Computed values

Q: What does B2GP-PLYP-D3(BJ)//ωB97X-D3(BJ) give for the gas-phase dissociation Zr(NMe2)2(OH)2 → Zr(NMe2)(OH)2 + NMe2 (remark: not checked against measurements)?
A: The BDE at 0 K is 3.75 eV.